Calculated properties

Compound; Space group; Theory; Result
PbLiAs; P4/nmm, no. 129; PET-OMAD-S+D3(BJ) (machine-learned potential); bulk modulus B 49 GPa
In2ScYN4; P-42m, no. 111; mTASK; CBM effective mass 0.27 mₑ